Calculated properties

HSE06 predicts that monoclinic MgAl₄O₇ (space group C2/c, #15) has a computed max. energy gap near E_F of 6.179 eV and a computed HOMO-LUMO energy gap ΔE_HL of 6.179 eV. PBEsol predicts that Nb_Cr (site 1 of 2) in rhombohedral SrCr₄Se₈ (space group R-3m, #166) (1 of 8 replaced) has a cell parameter a of 7.082 angstrom, a c-axis length of 22.14 angstrom, an average distance from the dopant site to its 6 nearest neighbors of 2.567 angstrom and a per-atom volume change ΔV/V_0 of 1.742 %. HSE06+D3(BJ) predicts that Si_As (site 1 of 3) in monoclinic SbAs₃Te₆ (space group P2₁/m, #11) (1 of 12 replaced) has a computed max. energy gap near E_F of 0.267 eV and a computed HOMO-LUMO energy gap ΔE_HL of 0.000 eV. r2SCAN+rVV10 predicts that V_Te⁰ (site 1 of 2) in orthorhombic BeZnTe₂ (space group Pmc2₁, #26) (vs. pure elements, 32 atoms/cell) has an energy of formation of 3.7 eV. AM05 predicts that the (101) surface of Ti4TaAl5 (space group P4/mmm) (8.3 Å film) has a computed E_gap of 0.0 eV. LDA predicts that a thin film exposing the (110) face of Ca₂Pd₂In₃ (around 8 Å in thickness, indices relative to the ordered structure's axes) has a workfunction of 3.5 eV. LDA predicts that Liᵢ⁰ in triclinic Ga₅AlPSb₅ (space group P1, #1) (24-atom simulation cell) has a computed HOMO-LUMO energy gap ΔE_HL of 0.000 eV. PBEsol+DMFT predicts that TiTa2Se4 (space group C2/m) has a largest lasting magnetic moment of any d shell in the paramagnetic regime of 0.996 Bohr magnetons, a maximum instantaneous local moment of a d shell of 1.767 Bohr magnetons and a quasiparticle mass enhancement 1/Z of 1.884. PBEsol predicts that trigonal CoCuSnBi (space group P3m1, #156) has a compression modulus of 103 GPa. TPSS predicts that cubic Cs₂InCrCl₆ (space group Fm-3m, #225) (remark: not the ground state) has a net magnetization of 0.3 Bohr magnetons per atom. PET-OMat-S (machine-learned potential) predicts that a neutral Co-on-Ir antisite in W2IrCo (space group P4/mmm) (32-atom cell, from the pure elements) has an energy of formation of 0.8 eV. optPBE-vdW predicts that the (101) surface plane of tetragonal Ag₃Cu₇ (space group P4/mmm, #123) (t_film = 11.2 Å) (remark: doubtful: it includes the strain energy of another functional's geometry) has a surface energy γ of 1.3 J m-2. MACE-MPA-0 (machine-learned potential) gives V_Rh⁰ in hexagonal Nb₂RhAl₃ (space group P6₃/mmc, #194) (vs. pure elements, 36 atoms/cell) an energy of formation of 2.8 eV. SOGGA gives V_Ge⁰ (6-fold site) in trigonal Nb₁₀Ge₇ (space group P-31m, #162) (germanium-rich, 34 atoms/cell) (remark: doubtful: it includes the strain energy of another functional's geometry) an energy of formation of 2.1 eV. HSE06 gives the (101) surface of Ti3MoCo2 (space group P4/mmm) (5.7 Å film) an electronic DOS in a window of about ±0.2 eV centered on the Fermi energy of 0.620 states/eV per atom. PET-OMat-S (machine-learned potential) gives monoclinic Sc₂FeRu₃C₂P₂ (space group Cm, #8) a mean atomic volume of 13 Å3/atom. HSE06 gives the (100) surface plane of tetragonal Zr₂ZnIn (space group I4/mmm, #139) (t_film = 4.3 Å) (remark: doubtful: it includes the strain energy of another functional's geometry) a surface energy γ of 1.5 J m-2. HSEsol predicts that a sheet of AcFBrI (space group R3m) (1 layer) (remark: doubtful) has an ionization potential (IP) of 7.4 eV. PBEsol predicts that Sb_Nb (site 2 of 2) in monoclinic Ca₂Nb₃O₈ (space group C2/m, #12) (1 of 6 replaced) has an electronic DOS in a window of about ±0.4 eV centered on the Fermi energy of 0.257 states/eV per atom. HISS gives a two-dimensional crystal of monoclinic HfTiPt₂Se₈ (space group C2, #5) (2-layer) a computed lowest direct band-gap energy E_dir of 1.609 eV. r2SCAN+SOC predicts that the (110) surface plane of monoclinic Ta₂Se₃ (space group P2₁/m, #11) (t_film = 8.9 Å) (remark: doubtful: it includes the strain energy of another functional's geometry) has a surface energy γ of 1.2 J m-2. PBEsol predicts that the (001) surface plane of orthorhombic Nb₆Mo₅Pt (space group Immm, #71) (t_film = 13.5 Å) has a workfunction of 4.7 eV. MACE-MPA-0 (machine-learned potential) gives hexagonal La₃CoGa₃Ge₂ (space group P-62m, #189) a mean atomic volume of 22 Å3/atom. HSE06 predicts that the (100) surface plane of tetragonal BaMgAsF (space group P4/nmm, #129) (t_film = 13.1 Å) has a computed E_gap of 2.0 eV. r²SCAN predicts that V_As⁰ (site 2 of 3) in rhombohedral Ga₃Al₄As₇ (space group R3, #146) (vs. pure elements, 28 atoms/cell) has an energy of formation of 4.3 eV. r2SCAN+rVV10 predicts that a neutral Ni-on-Ge antisite in Mn2Ni3Ge (space group R-3m) (24-atom cell) has an electronic DOS in a window of about ±0.4 eV centered on the Fermi energy of 0.643 states/eV per atom, a spin polarization P close to the Fermi level of -33.45 %, a total magnetic moment per cell of 37.29 Bohr magnetons and a maximum site-projected spin moment of 4.033 Bohr magnetons. SevenNet-0 (machine-learned potential) predicts that Cd_Sc (14-fold site) in tetragonal Mg₄Sc₃Ag (space group P4/mmm, #123) (1 of 12 replaced) has a substitution energy of -0.3 eV. r2SCAN+rVV10 predicts that the (100) surface plane of tetragonal Ni₂Si (space group P4/nmm, #129) (t_film = 5.1 Å) has an electronic DOS in a window of about ±0.2 eV centered on the Fermi energy of 0.434 states/eV per atom. r2SCAN+rVV10 gives orthorhombic Pt₇Cu₅ (space group Pmm2, #25) an electronic DOS in a window of about ±0.4 eV centered on the Fermi energy of 0.716 states/eV per atom. r²SCAN gives a neutral Cd-on-Pb antisite in Pb2CdS3 (space group P-3m1) (24-atom cell, from the pure elements) an energy of formation of 0.1 eV. MACE-MPA-0 (machine-learned potential) predicts that V_Cd⁰ (site 1 of 7) in rhombohedral Cd₇S₂Te₅ (space group R3m, #160) (vs. pure elements, 42 atoms/cell) has an energy of formation of 1.9 eV. r²SCAN gives Zn_Ga in rhombohedral Na₃GaF₆ (space group R-3, #148) (1 of 4 replaced) a substitution energy of 4.5 eV.